adsorbate-free (1-102) surface of alpha-phase Al2O3, etch step *AlCl2 + HCl(g) → *AlCl2-Cl + H (on 1 Cl) (HCl splitting its H-Cl bond; once the site has reacted with 2 HCl), periodic slab with a lateral area of 1.22 nm²
functional: r²SCAN+rVV10
Al-Cl distance at the transition state (a bond that the reaction forms): 2.81 Å
chlorine–hydrogen separation in the transition state for the bond that breaks: 1.43 angstrom

TiN(100) clean surface, reaction AlCl3 → AlCl2* + Cl* (dissociative adsorption), 1.16 nm² slab cell
functional: r²SCAN+rVV10
R(Al-Cl) in the transition-state geometry, bond broken: 3.94 angstrom
lower bound on ν‡ (imaginary mode, absolute value): 66 cm^-1